N₂OZr₈ (100) in C2/m, no. 12, terminated by Zr over Zr₃N by DFT (r2SCAN) → WF 3.41 eV
intermetallic Sr₅AgGa₂ (110) in I4/mcm, no. 140, terminated by 2 Sr over Ga by DFT (r2SCAN) → WF 2.58 eV
Nd3Au3Bi4 in I-43d, (211) surface, ending in Au over Bi by r2SCAN+rVV10 → WF 4.43 eV
B₂Mo₅P (001) in I4/mcm, no. 140, terminated by half a layer of P over 2 Mo by DFT (r2SCAN) → WF 4.44 eV
yttrium germanide Y₄Ge₃ in I4̄3d, no. 220, (110) slab, terminated by Ge over YGe by DFT (r2SCAN) → WF 4.12 eV
vanadium chromium aluminum carbide VCr₃Al₂C₂ in P3m1, no. 156, (0001) slab, terminated by V over C by DFT (r2SCAN) → WF 4.58 eV
MnCoGa in I4mm, (101) surface, ending in Co over Ga by DFT (r2SCAN) → WF 4.05 eV
tantalum selenide Ta₅Se₈ in C2/m, no. 12, (201̄) slab, terminated by Se over 2 Se by DFT (r2SCAN) → WF 5.37 eV
CaGa2Al2 in I4/mmm, (112) surface, ending in Ga over CaAl2 by DFT (r2SCAN) → WF 3.97 eV
intermetallic V₃Mn₂Ru (100) in P4/mmm, no. 123, terminated by 3 V over Mn₂Ru by DFT (r2SCAN) → WF 3.46 eV
intermetallic Y₃Ag₄Sn₄ (100) in Immm, no. 71, terminated by Y₃Ag₄Sn₄ over Y₃Ag₄Sn₄ by DFT (r2SCAN) → WF 4.19 eV
B2 CoFe (100), terminated by Co over Fe by DFT (r2SCAN) → WF 4.01 eV
Ba2YbCu3O7 in Pmmm, (001) surface, ending in Ba over O by DFT (r2SCAN) → WF 1.87 eV
intermetallic LaIr₅ (112̄0) in P6/mmm, no. 191, terminated by LaIr₃ over 2 Ir by DFT (r2SCAN) → WF 3.99 eV
iron aluminum silicide Fe₈Al₂Si in C2/m, no. 12, (112) slab, terminated by Fe₈Al₂Si over Fe₈Al₂Si by DFT (r2SCAN) → WF 4.69 eV
intermetallic LaCu₂ (101̄1) in P6/mmm, no. 191, terminated by Cu over La by DFT (r2SCAN) → WF 3.11 eV